Computed values

1. intermetallic Sr₅PtIn₂ (Pbam, no. 55): r2SCAN avg. Bader vol. (Sr) 24.9 Å3, avg. Bader vol. (Pt) 49.3 Å3, avg. Bader vol. (In) 64.0 Å3
2. Sr3Rh2Sb3 (Cmcm): r²SCAN+rVV10 avg. Bader vol. (Sr) 19.9 Å3, avg. Bader vol. (Rh) 25.7 Å3, avg. Bader vol. (Sb) 33.1 Å3
3. Eu₄Bi₂O (europium bismuth oxide) (I4/mmm, no. 139): r²SCAN+rVV10 avg. Bader vol. (Eu) 22.0 Å3, avg. Bader vol. (Bi) 50.2 Å3, avg. Bader vol. (O) 14.2 Å3
4. Rb2LiCaBr5 (Cmc21): r²SCAN+rVV10 avg. Bader vol. (Rb) 28.1 Å3, avg. Bader vol. (Li) 4.0 Å3, avg. Bader vol. (Ca) 13.9 Å3, avg. Bader vol. (Br) 43.3 Å3
5. S₃Sc₆Se₂ (C2/m, no. 12): r2SCAN avg. Bader vol. (Sc) 13.8 Å3, avg. Bader vol. (Se) 29.5 Å3, avg. Bader vol. (S) 25.4 Å3
6. La2YAg6 (P6/mmm): r2SCAN avg. Bader vol. (La) 23.1 Å3, avg. Bader vol. (Y) 17.6 Å3, avg. Bader vol. (Ag) 25.0 Å3
7. Cl₃La₃N₂ (Cmcm, no. 63): r²SCAN+rVV10 avg. Bader vol. (La) 20.9 Å3, avg. Bader vol. (N) 15.8 Å3, avg. Bader vol. (Cl) 27.9 Å3
8. SrAl₂As₂ (strontium aluminum arsenide) (P2/m, no. 10): r2SCAN avg. Bader vol. (Sr) 19.7 Å3, avg. Bader vol. (Al) 11.4 Å3, avg. Bader vol. (As) 38.4 Å3
9. Ti₄InSnN₂ (titanium indium tin nitride) (P6̄m2, no. 187): r2SCAN avg. Bader vol. (Ti) 10.2 Å3, avg. Bader vol. (In) 24.8 Å3, avg. Bader vol. (Sn) 24.7 Å3, avg. Bader vol. (N) 12.0 Å3
10. intermetallic Y₃AuZn₃ (Imm2, no. 44): r2SCAN avg. Bader vol. (Y) 18.0 Å3, avg. Bader vol. (Au) 28.5 Å3, avg. Bader vol. (Zn) 24.7 Å3
11. Mg3TiPt12 (P4/mmm): r2SCAN avg. Bader vol. (Mg) 4.9 Å3, avg. Bader vol. (Ti) 8.6 Å3, avg. Bader vol. (Pt) 18.2 Å3
12. intermetallic LaCrAl₄ (Pmma, no. 51): r2SCAN avg. Bader vol. (La) 23.4 Å3, avg. Bader vol. (Cr) 22.4 Å3, avg. Bader vol. (Al) 17.7 Å3
13. Ag₃ClTe₂ (P1̄, no. 2): r²SCAN+rVV10 avg. Bader vol. (Ag) 21.2 Å3, avg. Bader vol. (Te) 31.9 Å3, avg. Bader vol. (Cl) 24.5 Å3
14. intermetallic LaMgCuSn₂ (I4̄m2, no. 119): r2SCAN avg. Bader vol. (La) 25.4 Å3, avg. Bader vol. (Mg) 6.7 Å3, avg. Bader vol. (Cu) 19.7 Å3, avg. Bader vol. (Sn) 34.3 Å3
15. Gd3Ni2 (C2/m): r2SCAN avg. Bader vol. (Gd) 23.2 Å3, avg. Bader vol. (Ni) 22.9 Å3
16. La₃Al₄Si₄ (lanthanum aluminum silicide) (Immm, no. 71): r2SCAN avg. Bader vol. (La) 23.3 Å3, avg. Bader vol. (Al) 11.9 Å3, avg. Bader vol. (Si) 29.4 Å3